First-principles data

| Formula | Symmetry | System | Theory | Remark | Result |
|---|---|---|---|---|---|
| LiScPtSn | F-43m | - | HSEsol | - | computed band gap 1.11 eV |
| PbSi₃CGe₃ | Pmm2 | (100) in-plane biaxial strain of +3.6% | DFT (LDA) | - | lowest zone-center optical phonon frequency (negative if imaginary) 82.55 1/cm |
| Li2RaPbSe4 | I-42m | on the lattice of Li2RaGeSe4 | DFT-PBEsol | doubtful | average high-frequency dielectric constant 7.766; long-wavelength refractive index n_∞ averaged over polarisation directions 2.787 |
| Be₂F₃I | Cm | - | CAM-B3LYP | - | computed smallest valence-to-conduction band gap at the same k-point 8.822 eV |
| Cu₃Co₆Nb₂Ta | Immm | - | PET-OMat-S (machine-learned potential) | - | polycrystalline transverse sound velocity 2.338 km/s; Debye characteristic temperature from elastic data 338.0 K |
| barium aluminum niobate (Ba₂AlNbO₆) | Fm-3m | 1.5 GPa | DFT-r2SCAN | - | ε(0) 26.2 |
| VAu4 | I4/mmm | +3% biaxial strain in the (001) plane, other dimensions held | optB88-vdW | - | density of electronic states g(E) within roughly 0.2 eV on either side of the Fermi level 0.718 states/eV per atom |
| PtLiCsF₆ | P312 | - | DFT-r2SCAN | - | D_calc 4.660 g cm⁻³; mean distance to the closest neighbouring atom 2.071 Å; lattice parameter along the a axis 5.266 Å; cell parameter along the c axis 6.661 Å; mean distance d_avg of the 6 nearest atoms from the Cs site 2.949 Å |